Simulation summary

When Rb3Ca2MgCl9 [P-3m1] is calculated with HSE, the calculated minimum direct band gap is 6.64 eV and the bandgap calculated with spin–orbit coupling (SOC) is 6.48 eV.
When Tl2YNpO8 [Cmmm] is calculated with HSE, the calculated minimum direct band gap is 2.19 eV, the bandgap calculated with spin–orbit coupling (SOC) is 1.86 eV and the calculated minimum direct band gap with spin-orbit coupling is 1.99 eV.
When AuIrS2 [R-3m] is calculated with HSE, the calculated minimum direct band gap is 2.50 eV, the bandgap calculated with spin–orbit coupling (SOC) is 2.09 eV and the calculated minimum direct band gap with spin-orbit coupling is 2.51 eV.
When DyMoO4F [P21/c] is calculated with HSE (remark: 4f levels left out), the calculated minimum direct band gap is 5.39 eV.